First-principles data

[DFT-HSE06] tetragonal Y2La2Ge2O in I4/mmm, B-for-O substitution (B_O), 1 in 5: substitutional energy = 6.01 eV
[BLYP] galena (PbS) in Fm-3m, Mg-for-Pb substitution (Mg_Pb), 1 in 16 (remark: doubtful: it includes the strain energy of another functional's geometry): substitutional energy = -1.26 eV
[DFT-HSE06] rhombohedral TaLaBa2O6 in R-3, Ca-for-Ta substitution (Ca_Ta), 1 in 4: substitutional energy = 9.91 eV
[DFT-r2SCAN] rock-salt InN in Fm-3m, Cd substituting for In, 1 in 16: substitutional energy = 1.57 eV
[SCAN+rVV10] Ga3AlN2P2 in Amm2, B substituting for Al, 1 in 4 (remark: doubtful: it includes the strain energy of another functional's geometry): substitutional energy = 2.40 eV
[DFT-r2SCAN] monoclinic ZrHf6CN6 in Cm, S-for-N substitution (S_N) (site 2 of 6), 1 in 18 (remark: doubtful): substitutional energy = 2.59 eV
[PET-MAD-S 1.6 (machine-learned potential)] Mg2Ta2Ir3 in R-3m, Pt substituting for Ir (11-fold site), 1 in 12: substitutional energy = -0.25 eV
[PET-OMat-S (machine-learned potential)] tetragonal ordered La3In0.75Ga0.25 in P4/mmm, Hf-for-La substitution (Hf_La) (site 3 of 5), 1 in 24: substitutional energy = 0.80 eV
[PET-MAD-S 1.6 (machine-learned potential)] monoclinic Al2InP2Sb in Cm, Se-for-P substitution (Se_P) (next to 3 Al and 1 In), 1 in 12: substitutional energy = -0.22 eV
[DFT-r2SCAN] stannite Cu2HgGeS4 in I-42m, Se substituting for S, 1 in 16: substitutional energy = 0.25 eV
[PET-OMAD-S (machine-learned potential)] TlRuOCl4, Te-for-Cl substitution (Te_Cl) in a sheet, 1 in 16: substitutional energy = 1.16 eV
[SOGGA] orthorhombic Pb3O4 in Pbam, In-for-Pb substitution (In_Pb) (site 1 of 2), 1 in 12 (remark: doubtful: it includes the strain energy of another functional's geometry): substitutional energy = -0.69 eV
[PET-OMAD-S (machine-learned potential)] trigonal Al4N3P in P3m1, Ge-for-P substitution (Ge_P), 1 in 4: substitutional energy = 1.26 eV
[DFT (LDA)] triclinic Cu2Au13 in P-1, Zn-for-Au substitution (Zn_Au) (site 6 of 7), 1 in 26 (remark: doubtful: it includes the strain energy of another functional's geometry): substitutional energy = -0.64 eV
[DFT-HSE06] VSb2Se4 in P-1, W substituting for V (site 1 of 2), 1 in 4 (remark: doubtful: it includes the strain energy of another functional's geometry): substitutional energy = 4.48 eV
[rev-vdW-DF2] fluorite-type Sn2Pt in Fm-3m, Al-for-Sn substitution (Al_Sn), 1 in 16 (remark: doubtful: it includes the strain energy of another functional's geometry): substitutional energy = -0.67 eV
[r²SCAN+SOC] tetragonal Hf2Ge in I4/mcm, K-for-Hf substitution (K_Hf), 1 in 16 (remark: doubtful: it includes the strain energy of another functional's geometry): substitutional energy = 5.34 eV
[r²SCAN+SOC] tetragonal CuPS3 in P42/mnm, Si-for-P substitution (Si_P), 1 in 8 (remark: doubtful: it includes the strain energy of another functional's geometry): substitutional energy = -1.13 eV
[optPBE-vdW] triclinic In2HgCu2S5 in P1, Zn-for-In substitution (Zn_In) (site 1 of 2), 1 in 8 (remark: doubtful: it includes the strain energy of another functional's geometry): substitutional energy = -0.04 eV
[DFT-HSE06] orthorhombic SnHgBaS4 in Ama2, Cs-for-Ba substitution (Cs_Ba), 1 in 4 (remark: doubtful: a missing or small moment may come from starting with too little spin, or none): substitutional energy = 4.32 eV
[DFT-HSE06] hexagonal TiZrCSe in P63mc, B-for-C substitution (B_C), 1 in 8: substitutional energy = 0.52 eV
[DFT-PBEsol] CdHgS2 in R3m, Zn substituting for Hg, 1 in 7: substitutional energy = -1.22 eV
[rev-vdW-DF2] orthorhombic AlPt5 in Cmmm, Au-for-Pt substitution (Au_Pt) (site 1 of 3), 1 in 30 (remark: doubtful: it includes the strain energy of another functional's geometry): substitutional energy = 0.54 eV
[DFT-r2SCAN] rhombohedral Pd5Co in R32, Fe-for-Co substitution (Fe_Co), 1 in 4: substitutional energy = -0.74 eV
[r²SCAN+D3(BJ)+SOC] Cd4STe3 in Amm2, As substituting for Te (site 2 of 2), 1 in 12 (remark: doubtful: it includes the strain energy of another functional's geometry): substitutional energy = 1.43 eV
[DFT (LDA)] monoclinic Sn3Ge8Si3 in Cm, Al-for-Ge substitution (Al_Ge) (site 5 of 8), 1 in 16 (remark: doubtful: it includes the strain energy of another functional's geometry): substitutional energy = 0.12 eV
[DFT-PBEsol] tetragonal ordered Mg0.5Cd0.5S0.5Se0.5 in P4/mmm, Au-for-Mg substitution (Au_Mg), 1 in 8: substitutional energy = 3.70 eV
[DFT-HSE06] HfSnPtS6, Sb substituting for Pt in a sheet, 1 in 4: substitutional energy = 1.16 eV
[DFT-HSE06] In2Ga3As3Sb2 in Cm, Te substituting for As (site 1 of 3), 1 in 9 (remark: doubtful: it includes the strain energy of another functional's geometry): substitutional energy = 0.77 eV
[SevenNet-0 (machine-learned potential)] rhombohedral PbB2ZrO6 in R-3, Bi-for-Pb substitution (Bi_Pb), 1 in 7: substitutional energy = 0.92 eV
[PET-OMat-S (machine-learned potential)] tetragonal ZnTi in P4/mmm, Mn-for-Ti substitution (Mn_Ti), 1 in 16: substitutional energy = 0.48 eV
[DFT-r2SCAN] trigonal Ti3Zr3Ge2Si in P31m, As-for-Ge substitution (As_Ge), 1 in 12: substitutional energy = -1.06 eV